First-principles data

Task: estimate the DFT-r2SCAN result for an O atom (bonded to 2 In and 1 Ga; 2.89 Å from the defect) at interstitial H (charge -1; as H on metal; nearest metals Zn at 1.6 Å, Zn at 1.7 Å, Ga at 2.7 Å, Zn at 3.1 Å and In at 3.1 Å) in a-InGaZnO₄ at a low density of 5.24 g/cm³ (remark: such values missed their lab check; a learned potential made the glass; usually not the lowest form at this charge).
Answer: ¹⁷O quadrupole coupling constant (C_Q) 5.49 MHz and quadrupole asymmetry parameter η 0.17